r²SCAN predicts that Y3RuGa in Fmmm, No. 69 has an optical absorption per unit volume of a small spherical particle in water between 400 and 700 nm of 15 μm²/μm³ and an optical absorption per unit volume of a small spherical particle in water between 700 and 1350 nm of 5.6 μm²/μm³. r²SCAN predicts that PdRh3Te6 in R3, No. 146 has an average interband ε₂ between 800 and 2500 nm of 31. r2SCAN+rVV10 predicts that the 121Sb Mössbauer spectrum of BaPdSb3 in Cmcm has a mean isomer shift δ with respect to InSb of -1.41 mm/s. r2SCAN+U gives CaCrF4 in I4/mcm, No. 140 a V_zz(Ca) of 1.36 ×10²¹ V/m², an EFG asymmetry parameter η at the Ca site of 0.00, an unsigned quadrupole coupling constant (QCC) of Ca of 1.34 MHz, a highest nuclear quadrupole resonance frequency of calcium of 0.288 MHz, a V_zz(Cr) of -0.36 ×10²¹ V/m² and an EFG asymmetry parameter η at the Cr site of 0.96. r²SCAN gives Zr12Co5Bi in Immm, No. 71 a D(E_F) of 0.73 per eV per atom. r2SCAN+rVV10 predicts that K2NiSb2 in Cmcm, No. 63 has an average Bader charge of K of 0.76 e, an average Bader charge of Ni of -0.24 e and an average Bader charge of Sb of -0.64 e. r2SCAN+U predicts that FrUBr6 in R-3m has a magnitude of m_s(U) with SOC of 1.13 Bohr magnetons. r²SCAN predicts that YNi2Ga in P63/mmc, No. 194 has a formation enthalpy of -0.55 eV/atom. r²SCAN predicts that NiPtCuZn in F-43m, No. 216 has an average volume per atom of 12.6 Å^3/atom. r²SCAN gives NbPtCuZn in F-43m a DOS(E_F) (with SOC) of 0.20 per eV per atom and an atomisation energy per atom including spin-orbit effects of 4.57 eV/atom. r²SCAN gives Ni3CuZn4 in I4/mmm, No. 139 a R at λ = 450 nm of 40 %, a R at λ = 550 nm of 53 %, a R at λ = 633 nm of 60 % and a R at λ = 650 nm of 62 %. r²SCAN predicts that Ta2FePt6 in C2/m, No. 12 has an average volume per atom of 15.4 Å^3/atom. r²SCAN gives Sm3AgSiS7 in P63, No. 173 a shear elastic modulus of 37.4 GPa, an elastic modulus (E) of 96.0 GPa, a Poisson's ratio (μ) of 0.28, a density ρ of 5.23 g cm⁻³, a bulk modulus of 73.4 GPa and an elastic anisotropy index Aᵁ of 0.04. r²SCAN predicts that Ti10CuSb5 in I422, No. 97 has a V_zz(Cu) of 2.95 ×10²¹ V/m², an EFG asymmetry parameter η at the Cu site of 0.00, an unsigned quadrupole coupling constant (QCC) of Cu of 15.7 MHz and a highest nuclear quadrupole resonance frequency of copper of 7.86 MHz. r2SCAN+rVV10 predicts that Rb3Dy2YS6 in C2/m, No. 12 has a Dy–S nearest-neighbor distance of 2.76 Å, an Y–S nearest-neighbor distance of 2.76 Å and a Rb–S nearest-neighbor distance of 3.29 Å. r²SCAN predicts that ZrTiC2 in R-3m, No. 166 has a partial DOS of Zr 4d states at E_F per eV and Zr atom of 0.087, a partial DOS of Ti 3d states at E_F per eV and Ti atom of 0.11 and a partial DOS of C 2p states at E_F per eV and C atom of 0.15. HSE gives perovskite neodymium manganite (remark: 4f levels left out) a theoretical bandgap of 1.51 eV. r²SCAN gives CaPdCuGe2 in I-4m2, No. 119 a n(Ge 4p) per atom summed over filled states of 3.3 and a germanium 4p band centre (filled states only, Fermi level at zero) of -3.14 eV. HSE gives Sr6BiSb2As in P21/c a theoretical bandgap of 1.17 eV. r²SCAN predicts that Ba2CuH5 in I4mm, No. 107 has a formation enthalpy of -0.44 eV/atom. r2SCAN+rVV10 predicts that Rb2BaCdP2 in Pmc21, No. 26 has an effective mass of electrons of 0.20 m0. r²SCAN predicts that YNi3Sn2 in P-62m has a real part of the dielectric constant at a wavelength of 633 nm of -1.8 and an Im(ε) at 633 nm of 15. r²SCAN predicts that Sr7Ca in Fm-3m, No. 225 has a bulk modulus of 12.6 GPa. r²SCAN predicts that Na4CuPoO6 in C2/c has a Cu–O nearest-neighbor distance of 1.98 Å, a Po–O nearest-neighbor distance of 2.01 Å and a Na–O nearest-neighbor distance of 2.23 Å.